Calculated properties

## HfTi3CN3 (Pm-3m)
r²SCAN+rVV10 results
N(E) within ~0.2 eV of E_F: 0.344 states/eV per atom